Simulation summary

* TlRh3O6 (space group #2): DFT (r2SCAN) volume 13.3 Å^3/atom
* BaCo2Si2 (space group #14): DFT (r2SCAN) volume 18.1 Å^3/atom
* TiV2O4(OH)2 (space group #62): r²SCAN+U volume 9.5 Å^3/atom
* IrPt3Si2 (space group #115): DFT (PBEsol) volume 15.0 Å^3/atom